* cubic CMgY<sub>3</sub> (space group Pm-3m), neutral V<sub>C</sub> center, 40-atom cell: r2SCAN+SOC density of states within about 0.4 eV of the Fermi level 0.933 states/eV per atom
* InGa4AsSb4 (space group Cm), neutral Ga vacancy (site 2 of 4), 30-atom cell: SCAN+rVV10 (remark: doubtful) net spin moment of the cell 0.250 μB, largest spin moment on one atom 0.029 μB